Calculated properties

Crystal	Space group	System	measured	Method	Remark	Calculated energy band gap [eV]
Y2NiZnC	P4/mmm	-	-	optB86b-vdW	-	0.00
AgZn3	P-6m2	in the Au3Ag lattice	unstrained Ag0.25Zn0.75 (alloy, P63/mmc): band gap 0 eV (a metal, no gap)	TM	-	0.00
Cu2GeSe3	P31m	-	Cu2GeSe3 (Imm2): band gap 0.78 eV (direct)	DFT-HSE06	-	0.00
Al4AsGa3P6	R3m	-	-	HSEsol+SOC	-	1.65
GaMgPd	I4mm	-	-	DFT-HSE06	-	0.00
BeF2H2Mg	C2	-	-	r²SCAN0	-	7.91
Ba2O6YZr	C2/m	+2.4% biaxial strain parallel to (001)	-	DFT-HSE06	-	0.00
MnPd5	P-62m	+4.5% [1-100]/[11-20] shear strain	-	DFT-HSE06	not the ground state	0.00
zircon-type yttrium orthovanadate	-	-	band gap 3.5 eV	DFT-r2SCAN	-	3.34
MoSeTe	R3m	+3% biaxial (0001) strain at constant perpendicular cell length	-	DFT-HSE06	-	0.88
BiCuO4	Cmmm	-	-	DFT-HSE06	-	0.00
Ag2CuSc2	I4/mmm	-	-	DFT-HSE06	-	0.00